Simulation summary

According to r²SCAN, Ba$_4$SnSiS$_8$ (Pm, monoclinic) (remark: doubtful) has a hole effective mass m$_h$* harmonically averaged over directions of 0.641 mₑ.
According to HSE, Cd$_4$SnTe$_5$ (R$\bar{3}$m, rhombohedral) has an average DOS within approximately ±0.2 eV of the Fermi level of 0.147 states/eV per atom.
According to r²SCAN, RhPt2Sn (P4/mmm) has a density of 16.03 g/cc, an average nearest-neighbor distance of 2.793 Å, a lattice parameter a of 3.950 Å, a c-axis lattice parameter of 4.061 Å and an average Pt-site bond length (12 nearest neighbors) of 2.820 Å.
According to AM05, Cs3TeF (Pm-3m) has a mean atomic volume of 40 Å3/atom.
At the vdW-DF2 level, VS (vanadium(II) sulfide) (Pnma, orthorhombic) (+1% biaxial strain in (001), no Poisson relaxation) shows an average DOS within approximately ±0.2 eV of the Fermi level of 0.760 states/eV per atom, an E$_{strained}$ − E$_{unstrained}$ of 1.345 meV/atom and an average in-plane stress (σ$_{xx}$ + σ$_{yy}$)/2 (tensile > 0) of 2.023 GPa.
According to r²SCAN, ScGaO$_3$ (R$\bar{3}$, rhombohedral) has a density of 5.080 g/cc, an average nearest-neighbor distance of 1.966 Å, a lattice parameter a of 5.157 Å, a c-axis lattice parameter of 13.86 Å and an average Ga-site bond length (6 nearest neighbors) of 2.011 Å.
At the GGA-PBEsol level, Ga$_2$AsSb (P3m1, trigonal) shows a formation energy of -0.2 eV per atom.
At the PET-OMat-S (machine-learned potential) level, YScGaN$_3$ (P3m1, trigonal) shows an elastic stiffness constant C$_{44}$ of 61.66 GPa, a Poisson's ratio (Voigt–Reuss–Hill average) of 0.356, a longitudinal sound speed in the polycrystalline material of 6.616 km/s, a transverse wave speed c$_T$ in a polycrystalline solid of 3.125 km/s and a Debye characteristic temperature from elastic data of 457.4 K.
According to HSE06+D3(BJ), Tl$_2$Ga$_2$Se$_3$Te (R3m, rhombohedral) ((0001) biaxial strain, ε = +1.6%) has a calculated E$_g$ (direct) of 0.348 eV, an E$_{strained}$ − E$_{unstrained}$ of 3.822 meV/atom and an average in-plane stress (σ$_{xx}$ + σ$_{yy}$)/2 (tensile > 0) of 1.343 GPa.
At the rVV10 level, In2Ga2SeS2Te (Cm) shows a K$_0$ of 30 GPa.
According to LDA, Sn$_2$Ge$_3$Se$_2$TeS$_2$ (Cm, monoclinic) (remark: doubtful: it includes the strain energy of another functional's geometry) has a formation energy of -0.3 eV per atom.
According to RPA@r2SCAN, BiAlO$_2$S (P4mm, tetragonal) has a formation energy of -1.9 eV per atom.